Calculated properties

HfO2 on SiO2 (both amorphous), Hf atom (bonded to 6 O at 2.01 to 2.81 Å; 2.0 Å from the defect's centre; 4.8 Å into the amorphous HfO2 from the other interface) at an O vacancy (charge 0; 5.5 Å into the amorphous HfO2 from the interface) in a stack by HSE06 ΔSCF (remark: atoms' shifts narrowly missed their lab check; one small model of the interface; the frozen core made Hf's shifts 21% too large in test molecules) -> core-level Hf 4f binding-energy shift (relative to the same atom without the defect) -0.81 eV